At the mBEEF level, the (010) surface of Ga3Al2P5 (space group Imm2) (9.6 Å film) shows an ionization potential of 6.05 eV. At the r²SCAN+SOC level, an Au dopant on a Cd site in Cd$_2$ZnSe$_3$ (space group No. 44) (substitution level 1/10) (remark: doubtful: it includes the strain energy of another functional's geometry) shows a substitution energy of 2.45 eV. At the HSE level, neutral interstitial Ba in Ba$_4$ZnAl (space group No. 123) (24-atom supercell, referenced to the pure elements) (remark: doubtful: it includes the strain energy of another functional's geometry) shows a defect formation energy of 1.37 eV. According to HSE, an In dopant on a Ga site in Ga$_2$Al (space group No. 123) (substitution level 1/36) has a density of states within about 0.4 eV of the Fermi level of 0.350 states/eV per atom. At the r²SCAN level, a (001) film of Ca2ScO3 (about 10 Å thick ({110} on the underlying cubic axes)) shows a work function of 3.41 eV. According to HSE, a neutral Sc vacancy in YScSb2 (space group P-3m1) (36-atom cell) has a density of states within about 0.4 eV of the Fermi level of 0.254 states/eV per atom. At the PET-OMAD-S (machine-learned potential) level, potassium tin tribromide (space group No. 63) shows a lowest optical phonon at the zone centre (negative if imaginary) of 14.37 cm⁻¹. At the r²SCAN+SOC level, a Hg dopant on an Al site in Ta$_2$AlC MAX phase (substitution level 1/8) shows a substitution energy of 1.01 eV. At the MS-B86bl level, a neutral In-on-Sb antisite (site 1 of 5) in In6AlAs2Sb5 (space group Cm) (42-atom cell, from the pure elements) (remark: doubtful: it includes the strain energy of another functional's geometry) shows a defect formation energy of 1.41 eV. At the HSE level, Hf$_2$Pd$_2$Te$_7$Cl (space group No. 164) (intermediate defect pair) shows a density of states within about 0.4 eV of the Fermi level of 0.398 states/eV per atom. At the GGA-PBEsol level, CrIr2Zn (space group P4/mmm) shows a density of states within about 0.2 eV of the Fermi level of 0.663 states/eV per atom, a mean Fermi velocity of 4.989 10⁵ m/s, a shear modulus (Hill average) of 135.2 GPa, a Young's modulus (Hill average) of 347.1 GPa, an elastic constant C11 of 538.8 GPa and an elastic constant C12 of 112.2 GPa. According to PET-OMAD-S (machine-learned potential), NaBH3 (space group P-1) has a bulk modulus of 24 GPa. According to GGA-PBEsol, FeCoSn$_2$ (space group No. 123) has a density of states within about 0.4 eV of the Fermi level of 0.813 states/eV per atom, a spin polarisation near the Fermi level of -6.85 %, a largest spin moment on one atom of 1.128 μB, a magnetocrystalline anisotropy (positive for an easy axis) of 0.023 meV/atom, a magnetocrystalline anisotropy per volume (positive for an easy axis) of 0.252 MJ/m³ and an orbital moment of the most magnetic element of 0.044 μB. According to DFT-LDA, Sr3Ni (space group P6322) (remark: doubtful: the average over energy may be far from the value at the Fermi level itself, and can even change the other way) has a density of states within about 0.4 eV of the Fermi level of 0.660 states/eV per atom. At the PET-OMat-S (machine-learned potential) level, orthorhombic cobalt diselenide (010) (14.3 Å thin film) shows a surface energy of 0.36 J/m². At the HSE level, LaAgCuGe$_2$ (100) (space group No. 119) (8.5 Å thin film) shows a density of states within about 0.2 eV of the Fermi level of 0.409 states/eV per atom.